Zn₃Se₂Te (Cc)
functional: Stillinger-Weber (force field)
volume: 24.7 Å³ per atom

FrRb₂Br₃ (101̄0) (P3̄m1), thickness t = 4.3 Å
functional: PBEsol
electron affinity: 1.86 eV

CsSn₂Br₅ (Fmmm), neutral Br vacancy defect (Vac_Br) (4-fold site), 32-atom cell, chemical potentials of the pure elements
functional: HSE06
remark: doubtful: it includes the strain energy of another functional's geometry
formation energy: 3.05 eV

LaNiCu₁₁ (P1̄)
functional: HSE06
density of states within about 0.4 eV of the Fermi level: 0.265 states/eV per atom